Simulation summary

formula; space group; case; functional; remark; ²⁹Si Fermi contact term [MHz]; ²⁹Si dipolar hyperfine coupling T (A∥ = a_iso + 2T) [MHz]
diamond cubic Si; Fd3̄m; Fe_Si, charge -1, spin 5/2, about Td symmetry, nucleus: Si with 3 Si at 2.34 Å and 1 Fe at 2.39 Å, 2.39 Å from the atom with the most spin, mean of 4 alike; PBEsol on HSE06 geometries; "not a gapped ground state in this method; the isotropic part lacks core polarization"; -4.82; -3.05
3C-SiC; F-43m; O on C's site next to a vacancy of C, 3C polytype, charge +1, spin 1/2, about Cs symmetry, nucleus: Si with 2 C at 2.02 Å and 3 Si at 2.35 to 2.63 Å, 2.63 Å from the atom with the most spin; PBEsol on HSE06 geometries; the isotropic part lacks core polarization; 33.7; -6.49